First-principles data

compound & system & theory & remark & Eb (positive = bound) vs. 2 isolated interstitial H atoms 6.3 Å into a-In₃GaZn₂O₈, EF at midgap of a-In₃GaZn₂O₈ [eV] & binding energy relative to 2 separated H interstitials 6.3 Å deep in amorphous In₃GaZn₂O₈ (positive for binding), with the Fermi level at the a-In₃GaZn₂O₈ CBM [eV] \\
\hline
indium vacancy with 2 incorporated hydrogen atoms near the interface of amorphous HfO₂ on amorphous In₃GaZn₂O₈ & in the amorphous In₃GaZn₂O₈, 3.2 Å away from interface 1 & DFT-r2SCAN & one site in one model; not checked against measurements & 1.95 & 2.32 \\